First-principles data

DFT (PBEsol) predicts that Zr2Ta2NbCo (C2/m, no. 12) has a reflectance R at λ = 589 nm of 65.87 %, an index of refraction at 589 nm of 3.273, an extinction coefficient k at 589 nm of 4.483, an index of refraction at 193 nm of 1.318 and an extinction coefficient k at 193 nm of 2.580.
r2SCAN+rVV10 predicts that Nb2Ru (I4/mmm) has a reflectance R at λ = 589 nm of 59.73 %, an index of refraction at 589 nm of 4.484, an extinction coefficient k at 589 nm of 3.803, an index of refraction at 193 nm of 1.064 and an extinction coefficient k at 193 nm of 2.928.